| Compound | Case | Functional | Remark | E_pass with O2 and N2 molecules, E_F at midgap of Al0.25Ga0.75N, negative means exothermic [eV] |
|---|---|---|---|---|
| O_N substitutional at a three-Ga-backed N dangling-bond site near a SiO2/polar-face Al0.25Ga0.75N interface | N-face Al0.25Ga0.75N(000-1)/SiO2, interface no. 2, 1.1 Å on the Al0.25Ga0.75N side | r2SCAN | one site in one model; not checked against measurements | -4.26 |